Simulation summary

C2/c Bi2Ti4O11(100)/Immm RbO(011) interface; r²SCAN+rVV10 with HSE06 band edges; valence-band offset (Bi2Ti4O11 minus RbO): -2.16 eV; conduction-band offset (Bi2Ti4O11 minus RbO): -2.10 eV
Fm-3m BaO(100)/P-43m Cu3TaSe4(100) interface; r²SCAN+rVV10 with HSE06 band edges; valence-band offset (BaO minus Cu3TaSe4): 0.0447 eV; conduction-band offset (BaO minus Cu3TaSe4): 0.877 eV